Calculated properties

Compound  Symmetry  Theory  E_form [eV atom⁻¹]
Zr3C2  P63/mmc  PET-MAD-S 1.6 (machine-learned potential)  -0.81
tetragonal Ba2TiTaO6  #123  MACE-MPA-0 (machine-learned potential)  -3.15